First-principles data

Crystal	Space group	Case	Method	Remark	net magnetization [μB per atom]	lab value
Fe2CoNi	P4/mmm	-	PBE	-	2.05	-
CrAs	Pnma	(010) surface, 7.2 Å film	PBEsol	-	1.36	-
MoTa3O8	Cm	-	HSE06	-	0.18	-
NiAs-type CrSb	P63/mmc	(10-10) surface, 13.7 Å film	LDA	-	1.41	-
CoFe2O4 (cobalt ferrite)	#227	-	PBE	-	0.71	saturation moment per atom 0.529 μB (spinel)
Ni	Fm-3m	(001) surface, 6.9 Å film	PW91	-	0.66	-
Pt-Fe compound PtFe	-	slab model of the (110) surface, roughly 8 Å in thickness, outermost Fe sites occupied by Mn	PBEsol	-	1.91	-
CeB6 (cerium hexaboride)	#221	-	PBE	-	0.09	-
hexagonal manganese antimonide	-	-	PW91	-	1.59	saturation moment per atom 1.75 μB (0 K)
MoSn2S6 (molybdenum tin sulfide)	#12	two-dimensional (2D) nanosheet, layer count 2	rev-vdW-DF2	-	0.00	-
Fe-Co-Ni compound Fe2CoNi3	#5	(1 0 0) surface, d_slab = 8.1 Å	PBE	-	1.52	-
Co-Cu compound CoCu	#164	-	PBEsol	-	0.80	-
CoPtAl2	P4/mmm	-	LDA	-	0.16	-
CoAl (cobalt aluminide)	-	slab model of the (110) surface, roughly 8 Å in thickness, outermost Al sites occupied by Pt	PBEsol	-	0.61	-
Co3Ge2	P-6m2	-	PBEsol	-	0.37	-
Ru-Co-Pt-Ni compound RuCoPtNi	#99	(1 1 0) surface, d_slab = 3.7 Å	r2SCAN	doubtful	1.06	-